Ga2Al2As3Sb in Cmm2, +1% uniaxial strain along [010] by r2SCAN -> computed minimum direct band gap 0.801 eV
BaMgPdZn in #8 by BEEF-vdW -> mean density of states in a window of roughly ±0.4 eV centred on EF 0.560 states/eV per atom
HfPdCuGe2 in #119 by PET-OMat-S (machine-learned potential) -> formation enthalpy -0.35 eV per atom
Lu2Ti2O7 in C2/m, +3% uniaxial strain along [001], other dimensions held by HSE06 -> lowest zone-center optical phonon frequency (negative if imaginary) 100.8 cm^-1
Mg3ZnO4 in #166, +1.6% uniaxial strain along [1-100] by rigid-ion Morse (force field) -> energy relative to the unstrained structure 1.909 meV/atom, stress along the uniaxial loading direction (positive for tension) 4.038 GPa
Hf3ZrGe4Sb4 in I4mm, at 4 GPa by r2SCAN -> lowest zone-center optical phonon frequency (negative if imaginary) 92.80 cm^-1
AgAuSn4 in P4/mmm by PET-OMat-S (machine-learned potential) -> formation enthalpy -0.05 eV per atom
CdMg2S3 in #9 by HISS -> computed VBM–CBM gap 4.10 eV